According to PBEsol+D3, MgHgZnCdTe4 (Cm) (-2% biaxial strain in the (010) plane) has a volume of 31.7 Å³ per atom.
According to PET-OMat-S (machine-learned potential), thallium bismuth telluride (Tl₃BiTe₄) (#139) has a volume of 34.4 Å³ per atom.